Computed values

Within DFT-r2SCAN, ordered Sr$_{0.25}$Ca$_{0.75}$O [#221] is found to have an atomic volume of 15 Å3/atom.